Calculated properties

With rev-vdW-DF2, we obtain for the elementary step CH3N(C)CH2* + O* → CH3N(C)CH* + OH* on Ru(0001) a C-H bond length in the transition state (breaking bond) of 1.43 Å, a r(H···O) of the newly forming bond in the transition structure of 1.23 Å, a TS imaginary mode frequency with a frozen slab (absolute value) of 1538 1/cm, a total net Bader charge of the adsorbed species in the TS geometry of -1.20 e and a ΔZPE‡ (forward) of -0.16 eV.